r2SCAN meta-GGA gives zinc replacing magnesium in tetragonal CaMgIn in I4/mmm (1 in every 10 substituted) a lattice constant c of 16.36 Å, a mean distance from the doped site to its 8 nearest neighbours of 2.975 Å and a change in volume per atom of -2.237 %.